{"compound": "Ca2CdO2I2", "space_group": "C2/m", "method": "HLE17", "hole mass (harmonic mean over directions) [m_e]": 0.836, "median energy of the optical transitions [eV]": 7.238}